DFT results

BH2N(C(CH3)(NCH3))(CH3)* → BHN(C(CH3)(NCH3))(CH3)* + H* on the Ni(111) surface; harmonic transition-state theory on r2SCAN+rVV10//rev-vdW-DF2 (remark: the same calculation in rev-vdW-DF2 missed its lab check on barriers; a lower, chelated state may have been missed); log10 k_fwd (s⁻¹) at 200 °C 10.5; log10 k_fwd (s⁻¹) at 300 °C 11.1; log10 k_fwd (s⁻¹) at 400 °C 11.5
vapor-phase ligand redistribution ZrCl4 + Al(N(CH3)2)3 → Zr(N(CH3)2)Cl3 + Al(N(CH3)2)2Cl; collision theory for hard spheres 5 Å across (remark: not checked against measurements; no saddle was found, and the real rate may be far lower; the pair may be trapped as a complex); log10 of an upper limit on the rate constant (cm³ molecule⁻¹ s⁻¹) at 100 °C in the high-pressure limit -9.6; log10 of an upper limit on the rate constant (cm³ molecule⁻¹ s⁻¹) at 200 °C in the high-pressure limit -9.6; log10 of an upper limit on the rate constant (cm³ molecule⁻¹ s⁻¹) at 300 °C in the high-pressure limit -9.6; log10 of an upper limit on the rate constant (cm³ molecule⁻¹ s⁻¹) at 400 °C in the high-pressure limit -9.5
Si2CN4 [Aea2], Re_Si; r2SCAN with HSE06 band edges (remark: the carriers may be the host's own; a charge may not be stable); minimum stable charge state -3 e
diamond cubic Si [Fd-3m], Ga_Si–Ni_i pair, charge 0, spin 1/2, about Cs symmetry, nucleus: Ni with 5 Si at 2.31 to 2.36 Å and 1 Ga at 2.37 Å, part of the defect and with the most spin; HSE (remark: transition-metal guests' couplings missed their lab check; the orbital term is left out, and may be large); dipolar hyperfine parameter T for ⁶¹Ni (A∥ = A_iso + 2T) 46.9 MHz